Simulation summary

compound & symmetry & system & functional & remark & effective defect formation energy in the stoichiometric compound at low temperature [eV] \\
\hline
CuAl & C2/m & vacant aluminum site, Al(4i) site with d$_{NN}$ = 2.43 Å (to Cu), cell angle β = 125° & RPBE + dilute-defect thermodynamics & not checked against measurements & 1.21 \\